Simulation summary

[r2SCAN+U] SrCaMnWO6 (F-43m): ΔE to next VB (same spin) = 0.01 eV
[r2SCAN+U] ZnNiHfO4 (Imma): ΔE to next VB (same spin) = 0.16 eV
[r2SCAN+U] KMnPO4 (P-1): ΔE to next VB (same spin) = 0.01 eV
[r2SCAN+U] Ag2MgMnO4 (P2/m): ΔE to next VB (same spin) = 0.03 eV
[r2SCAN+U] NaMo2(PO4)3 (C2): ΔE to next VB (same spin) = 0.00 eV
[r2SCAN+U+rVV10] K2LiMnBr5 (Cmc2_1): ΔE to next VB (same spin) = 0.00 eV
[r2SCAN+U] Cr2(PO4)I (P2_1/c): ΔE to next VB (same spin) = 0.00 eV
[r2SCAN] Ba2Cu3F12 (P-1): ΔE to next VB (same spin) = 0.92 eV